Computed values

Task: estimate the HSE06 (relaxed in HSE06) result for fluorine substituting for oxygen in amorphous InGaZnO4 with a low density of 5.24 g/cm³ (at an O site originally bonded to Zn at 2.00 Å, In at 2.04 Å, In at 2.05 Å, Fermi level at the conduction band minimum, against ½F2 and ½O2) (remark: a learned potential made the glass; not checked against measurements; one site in one model).
Answer: formation energy (charge +1) -1.02 eV and formation energy (charge -1) -0.11 eV

Q: What does r2SCAN+rVV10//rev-vdW-DF2 give for BO* on Ru(0001) (remark: the same calculation in rev-vdW-DF2 missed its lab check)?
A: The formation energy (against BH3(g), H2O(g) and H2(g)) is -2.27 eV.

Q: What does optB88-vdW//rev-vdW-DF2 give for NH2NH adsorbed on the Mo(110) surface with 1.7 preadsorbed Cp ligands per nm² (1.75 nm² cell) (remark: the same calculation in rev-vdW-DF2 missed its lab check on clean surfaces)?
A: The formation energy (against NH3(g) and H2(g)) is -0.16 eV.

Task: estimate the r2SCAN+rVV10//rev-vdW-DF2 result for Rh(C2H4)2* on Rh(211) (remark: the same calculation in rev-vdW-DF2 missed its lab check; a pose with a barely broken bond is lower; some starts fell apart, so it may be short-lived; the slab's lower magnetic state isn't used).
Answer: formation energy (against Rh(s), CH4(g) and H2(g)) 2.38 eV